AuSnSb2 in Cmmm, (100) surface, 8.8 Å film by WC -> calculated energy gap 0.00 eV
Ru-Sn compound RuSn2 in I4/mcm, #140, Pt substitutional on Ru (Pt_Ru), 1 in 8 by r2SCAN meta-GGA -> density of electronic states g(E) within roughly 0.4 eV on either side of the Fermi level 0.543 states/eV per atom